Simulation summary

DFT-HSE06 predicts that Ca2MnN2 (C2/m) (remark: not the ground state; doubtful) has an energy of formation of -0.59 eV/atom.
PET-OMat-S (machine-learned potential) predicts that Mg2PRh2 (P4/mbm) has an energy of formation of -0.59 eV/atom.
SevenNet-0 (machine-learned potential) gives Al7PSb6 (I-4m2) an energy of formation of -0.22 eV/atom.
DFT-r2SCAN predicts that CLu2Zn (P63/mmc) has an energy of formation of -0.38 eV/atom.
optB88-vdW predicts that Zn4SSe2Te (R3m) (remark: doubtful: it includes the strain energy of another functional's geometry) has an energy of formation of -0.67 eV/atom.
MACE-MPA-0 (machine-learned potential) gives GeLi2PbSSeTe2 (Cm) an energy of formation of -0.62 eV/atom.
DFT-HSE06 predicts that FeMnNi4Pt4 (P2/m) (remark: not the ground state) has an energy of formation of -0.16 eV/atom.
DFT-PBEsol gives Au2Cs3RbSb2 (Pm) an energy of formation of -0.48 eV/atom.
DFT-HSE06 predicts that AgAsSr2 (Fm-3m) (remark: doubtful: it includes the strain energy of another functional's geometry) has an energy of formation of -0.76 eV/atom.
HSE06+D3(BJ) predicts that BiIn2SbSe4Te2 (Cm) has an energy of formation of -0.44 eV/atom.
WC predicts that Hg2SeTe (I-42d) (remark: doubtful: it includes the strain energy of another functional's geometry) has an energy of formation of -0.18 eV/atom.
DFT (LDA) gives AlAs2Bi3In4 (Imm2) an energy of formation of -0.06 eV/atom.
DFT-PBEsol predicts that Hf3TiC2N2 (P4mm) has an energy of formation of -1.44 eV/atom.
DFT-PBEsol predicts that CdSSe2Zn2 (Cm) has an energy of formation of -0.67 eV/atom.
DFT-HSE06 gives PbPd7 (I4/mmm) an energy of formation of -0.26 eV/atom.
r2SCAN+D3(BJ) predicts that HfSe5SnTeZr (Cm) has an energy of formation of -1.07 eV/atom.
PET-OMAD-S (machine-learned potential) gives Pb5S4Te (C2/m) an energy of formation of -0.50 eV/atom.
PET-MAD-S 1.6 (machine-learned potential) gives Au2Cs3P2Rb (Pm) an energy of formation of -0.57 eV/atom.
r2SCAN+D3(BJ) gives InSbSeTe2 (C2/m) an energy of formation of -0.35 eV/atom.
DFT (LDA) predicts that Ag3In (P63/mmc) (remark: doubtful: it includes the strain energy of another functional's geometry) has an energy of formation of -0.05 eV/atom.
DFT-PBEsol gives BaCaNiO6Sb (F-43m) an energy of formation of -1.89 eV/atom.
rMS-RPBEl predicts that Mg2SeTe (R-3m) has an energy of formation of -1.02 eV/atom.
r2SCAN+D3(BJ)+SOC predicts that C3MoNbV2 (R3m) has an energy of formation of -0.42 eV/atom.
MS1 predicts that sodium lanthanum titanate (R3) (remark: doubtful) has an energy of formation of -3.21 eV/atom.